Computed values

With r²SCAN, we obtain for orthorhombic AmPt [Cmcm] a heat of formation of -1.01 eV atom⁻¹.